formula; symmetry; method; result
LaBiSb; Cmce; r2SCAN+rVV10; "states at the Fermi level per eV per atom of its element (La 5d) 0.14; states at the Fermi level per eV per atom of its element (La 4f) 0.054; states at the Fermi level per eV per atom of its element (Bi 6s) 0.026; states at the Fermi level per eV per atom of its element (Bi 6p) 0.25; states at the Fermi level per eV per atom of its element (Sb 5s) 0.003; states at the Fermi level per eV per atom of its element (Sb 5p) 0.28"
L10 MnIr; P4/mmm; DFT (r2SCAN); "states at the Fermi level per eV per atom of its element (Mn 3d) 0.26; states at the Fermi level per eV per atom of its element (Ir 5d) 0.57"